{"compound": "hexagonal Y2O3", "space_group": "P-3m1", "system": "+4.5% shear deformation between [11-20] and [0001]", "method": "DFT-LDA", "energy relative to the unstrained cell [meV/atom]": 7.933, "shear stress [GPa]": 4.388}